- amorphous SiO2 with 4.1 OH per nm², MoO2Cl2 adsorbed on a full inhibitor layer of dichlorodimethylsilane (bound by SiMe2Cl2 + H* → SiC2H6Cl* + HCl; 2.8 per nm²), 1.45 nm² cell, gas at 10 Pa: transition-state theory on HSE06-D3(BJ)//r²SCAN+rVV10 (remark: not checked against measurements; one patch of a glass that a learned potential made; the slab has a lower form; with estimated vibrations) log10 of the equilibrium fractional coverage by the intact molecule, ignoring reactions (400 °C) -9.1